Computed values

1. H-terminated Si(100)-(2×1), one H per dimer atom, etch step (*Si)2(*SiH)SiF + HF(g) + HF(g) → (*Si)2SiF2 + *SiH2 + HF(g) (HF breaking the Si-Si dimer bond, with a second HF as the proton's relay), 1.18 nm² surface cell: transition-state theory on rev-vdW-DF2//r2SCAN+rVV10 (remark: r2SCAN+rVV10 missed its lab check on barriers) log10(k/s⁻¹) from the adsorbed state at 25 °C -8.0, log10(k/s⁻¹) from the adsorbed state at 250 °C 0.4, log10(k/s⁻¹) from the adsorbed state at 600 °C 4.8